First-principles data

When the Mössbauer signal from 121Sb nuclei in Ca2YbSbO6 (Pc) is calculated with r²SCAN, the δ(Sb) relative to InSb is 8.17 mm/s, the quadrupolar coupling constant at the Sb nucleus is 1.42 mm/s, the electric field gradient V_zz at Sb is -3.24 ×10²¹ V/m² and the EFG asymmetry parameter η at the Sb site is 0.73.

When the Mössbauer signal from 121Sb nuclei in Ni6GeSb (P4/mmm) is calculated with r²SCAN, the δ(Sb) relative to InSb is 2.88 mm/s, the quadrupolar coupling constant at the Sb nucleus is -1.37 mm/s, the electric field gradient V_zz at Sb is 3.13 ×10²¹ V/m² and the EFG asymmetry parameter η at the Sb site is 0.00.